Calculated properties

We ran HSE on the (10-11) Pd2AuBi4 surface (R-3m, #166) (film 3.9 angstroms in thickness) (remark: doubtful: it includes the strain energy of another functional's geometry) and found that its surface formation energy is 0.28 J/m^2.

We ran r²SCAN on a neutral missing Rh atom in PdRh2S4 (I41/amd, #141) (28-atom host supercell) and found that its N(E) within ~0.4 eV of EF is 0.584 states/eV per atom.

When ScAlN2 (P-4m2, #115) is calculated with DFT-LDA, the arithmetic mean of the Voigt and Reuss shear moduli is 60.55 GPa, the Hill Young's modulus EH is 162.9 GPa, the enthalpy of mixing ΔH_mix from the F-43m end members AlN and ScN is 108.6 meV/atom, the Hill-averaged Poisson ratio is 0.345, the longitudinal wave velocity of the polycrystalline aggregate is 8.595 km s⁻¹ and the polycrystalline transverse sound velocity is 4.180 km s⁻¹.

When a neutral missing Zr atom in Zr2ZnN (P63/mmc, #194) (pure-element reservoirs, 32-atom supercell) is calculated with r²SCAN, the formation enthalpy is 3.48 eV.

When a neutral Mo-on-W antisite in WMo2C3 (P-62m) (36-atom cell) is calculated with SCAN+rVV10, the N(E) within ~0.4 eV of EF is 0.198 states/eV per atom.

We ran r²SCAN+rVV10 on a 2D slab of Pb2HgO2Cl2 (C2/m, #12) (thickness 1 layer) and found that its VBM depth below vacuum is 6.34 eV.

When double perovskite Ba2DyNbO6 is calculated with r²SCAN, the N(E) within ~0.4 eV of EF is 0.420 states/eV per atom, the DOS spin polarization near EF is -100 % and the maximum local spin moment is 4.896 Bohr magnetons.

When the (010) Ba2Cu2HfS5 surface (C2/m, #12) (film 7.8 angstroms in thickness) is calculated with HISS, the calculated Eg is 2.64 eV.

When a Cd substitutional on Ag in Au3AgSn3 (R-3, #148) (on 1 of 4 sublattice sites) is calculated with r²SCAN, the N(E) within ~0.4 eV of EF is 0.344 states/eV per atom.

We ran r²SCAN+SOC on an O substitutional on C (site 3 of 3) in Zr2Ta3C5 (R-3m, #166) (dopant: O, 20%) and found that its N(E) within ~0.4 eV of EF is 0.370 states/eV per atom.

When the (100) surface of TaVSi (P4/nmm) (12.3 Å film) is calculated with MS0 (remark: doubtful: it includes the strain energy of another functional's geometry), the surface formation energy is 2.93 J/m^2.

We ran HSE on the (10-10) Na2ThF6 surface (P321, #150) (film 20.7 angstroms in thickness) and found that its average distance from each atom to its closest neighbor is 2.277 Å, its vertical distance between the film's topmost and bottommost nuclei is 19.19 Å and its shortest interatomic distance is 2.203 Å.